First-principles data

transition-state theory on rev-vdW-DF2 on r2SCAN+rVV10 geometries gives one HCl molecule in amorphous GeSe2 (remark: not checked against measurements; a learned potential made the glass; uncertain by an order of magnitude or more; a real film may be far more permeable; in some cells the gas only turns or shifts at the saddle, or the barrier is only a lower bound for its path, or a lower path may be missing, or the top is approximate, as no saddle converged, or one of the path's saddles is unconfirmed, so the barrier may be too low) a log10 of the permeability in mol/(m s Pa) (dilute gas, 200 °C, median over 5 cells) of -20.9 and a log10 of the permeability in mol/(m s Pa) (dilute gas, 400 °C, median over 5 cells) of -19.1.